{"formula": "rock salt MgO", "case": "B atom occupying a Mg lattice site complexed with a B atom occupying a Mg lattice site, charge 0, atom: Mg with 6 O at 1.97 to 2.13 Å and 1 B at 2.48 Å, 2.5 Å from the defect", "xc": "DFT-r2SCAN", "remark": "leaves out electrons in basins with no nucleus", "Bader charge of Mg (ground state) [e]": 1.66, "change in the Bader charge of Mg (from the perfect crystal) [e]": -0.01}
{"formula": "nickel silicide Ni2Si", "sg": "Pnma", "case": "vacancy-mediated Mg diffusion, Ni-site species + V_Ni pair, cell setting with b < a < c", "xc": "DFT-r2SCAN", "Bader charge of Mg (in the lowest state) [e]": 1.63, "magnetic moment of Mg (in the lowest state) [μB]": 0, "relaxation volume (in the lowest state) [Å³]": 2.0, "shortest Mg-Ni distance (in the lowest state) [Å]": 2.55, "shortest Mg-Si distance (in the lowest state) [Å]": 2.57}